Computed values

ZnAl2Te2Se2 in #5; r2SCAN+rVV10 shifted to the HSE06 gap; refractive index along the b axis at 589 nm 2.74; real part of the refractive index at 589 nm with the electric field 8° off the a axis 2.75; n(589 nm) nearly ⊥ ab 2.78
Li3Y3PaS8 in #166; r2SCAN shifted to the HSE06 gap; no(589 nm) 2.33; refractive index at 589 nm for light polarized along c 2.21